Calculated properties

With r²SCAN, we obtain for an O atom (bonded to 2 In, 1 Ga and 1 Zn at 1.91 to 2.39 Å) in a-InGaZnO₄ at a low density of 4.75 g/cm³ (defect-free, quenched sample 5) (remark: such values missed their lab check; a learned potential made the glass) a C_Q(¹⁷O) of -2.85 MHz and an electric field gradient asymmetry parameter of 0.78.
Calculations on the gas-phase dissociation HfCp(OMe)2⁺ → Hf(OMe)2⁺ + Cp with ωB97M-V//ωB97X-D3(BJ) (remark: not checked against measurements) yield an E_diss at 0 K of 4.81 eV.
With PBE0-D3(BJ)//ωB97X-D3(BJ), we obtain for the gas-phase dissociative ionization e⁻ + CH2=C=O → CHCO⁺ + H + 2 e⁻ (parent molecule: ketene) an E_th (thermochemical, 0 K) of 14.24 eV.
With harmonic transition-state theory on RPBE//rev-vdW-DF2, we obtain for C₂H₅* → CH₃* + CH₂* on the Si-terminated ZrSi₂(021) surface (c < a < b) a log10 of the forward rate constant in s⁻¹ at 200 °C of -10.7, a log10 of the forward rate constant in s⁻¹ at 300 °C of -6.5, a log10 of the forward rate constant in s⁻¹ at 400 °C of -3.5 and a log₁₀(k_−1/s⁻¹), reverse step, per site with θ = 1 for each reacting adsorbate, T = 300 °C of -7.5.
With LAK on r²SCAN geometries, we obtain for a Zn atom (bonded to 4 O; 3.82 Å from the defect) at an O vacancy holding one H (charge +1; as H on metal; the missing O was bonded to 2 In and 2 Zn; nearest metals Zn at 1.8 Å, In at 2.1 Å, In at 2.5 Å, Zn at 2.6 Å and In at 3.1 Å) in amorphous multicomponent oxide with In, Ga and Zn cations in a mole ratio of 3:1:2 (remark: such values missed their lab check; a learned potential made the glass) a nuclear quadrupole coupling constant C_Q of ⁶⁷Zn of 20.0 MHz.
Calculations on a substrate-free GeO₂ film (tetragonal rutile, P42/mnm) with (110) orientation and 4 layers of cations (2×1 cell, with 4 H2O taken up on each face per 36 Å² cell) with one-shot HSE06 on r²SCAN+rVV10 orbitals and geometries (remark: the same calculation in r2SCAN+rVV10 missed its lab check) yield a surface energy per unit area (mean of both faces, relative to the crystal and free H2O at 0 K) of -0.57 J/m² and a mean H₂O uptake energy per molecule, relative to the adsorbate-free film (negative if downhill) of -0.891 eV.
Calculations on the aqueous half-reaction [VOCl(H2O)4]⁺ + e⁻ ⇌ [VCl(OH)2(H2O)3] with ωB97M-V/C-PCM//B3LYP-D4 with no outer waters and a literature proton hydration energy (remark: the same calculation in ωB97M-V/SMD missed its lab check) yield a standard-state reduction potential referenced to SHE of 0.63 V.
With r²SCAN ΔSCF, we obtain for an O atom (neighbours Ga at 1.88 Å (which has 5 O), Zn at 1.89 Å (3 O), Zn at 2.11 Å (4 O), In at 2.36 Å (6 O); 2.41 Å from the defect) at an O vacancy holding one H (charge +1; as H on metal; the missing O was bonded to 1 Ga and 3 Zn; nearest metals Zn at 1.7 Å, Zn at 1.9 Å, Zn at 2.1 Å, Ga at 2.7 Å and In at 3.5 Å) in amorphous In-Ga-Zn oxide (In:Ga:Zn = 1:2:1) (remark: not checked against measurements; a learned potential made the glass; without the cell's charged background, about 0.2 eV higher per unit of positive charge) an O 1s core-level binding energy shift relative to the O average in the defect-free film of -0.10 eV.
With HSE06 on r²SCAN+rVV10 geometries, we obtain for bilayer 3R-WS₂ with stacking sequence AbA-BcB from bottom to top (at +4% biaxial strain, sites lettered from the bottom, anions in capitals) (remark: not checked against measurements) a calculated energy band gap of 0.93 eV.
Calculations on the etch step (*O)SiF3 + CH3F(g) → *OCH3 + SiF4(g) (CH3F breaking the last Si-O back bond; once the site has reacted with 2 HF) on alpha-cristobalite SiO₂ (101) surface bearing 4.9 F per square nanometre (1.63 nm² cell) with transition-state theory on rev-vdW-DF2//r²SCAN+rVV10 (remark: r2SCAN+rVV10 missed its lab check on barriers) yield a log10 of the rate per empty site in s⁻¹ for gas-phase reactant at 1 Torr crossing the barrier at 25 °C of -39.8, a log10 of the rate per empty site in s⁻¹ for gas-phase reactant at 1 Torr crossing the barrier at 250 °C of -22.2, a log10 of the rate per empty site in s⁻¹ for gas-phase reactant at 1 Torr crossing the barrier at 600 °C of -12.6, a log10 of the surface reaction rate constant in s⁻¹ at 25 °C, from the adsorbed state of -34.6, a log10 of the surface reaction rate constant in s⁻¹ at 250 °C, from the adsorbed state of -14.9 and a log10 of the surface reaction rate constant in s⁻¹ at 600 °C, from the adsorbed state of -4.3.
Calculations on the reaction NH3* + Cl* → NH2* + HCl* on Hf/N-terminated HfN(100) with RPBE//rev-vdW-DF2 (remark: the program warned about an electronic state; freeing the products takes more than this barrier; a lower minimum lies just before the saddle; a reactant or product has no intact minimum) yield an activation energy relative to the separately adsorbed reactants of 2.15 eV.
With LAK on r²SCAN geometries, we obtain for an In atom (bonded to 6 O; 3.76 Å from the defect) at an O vacancy (charge +2; the missing O was bonded to 1 In and 2 Ga; nearest metals Ga at 2.3 Å, In at 2.5 Å, Ga at 2.6 Å, In at 3.1 Å and In at 3.6 Å) in amorphous multicomponent oxide with In, Ga and Zn cations in a mole ratio of 2:1:1 (remark: such values missed their lab check, which had only other elements; a learned potential made the glass) a ¹¹⁵In quadrupolar coupling constant C_Q of 278 MHz.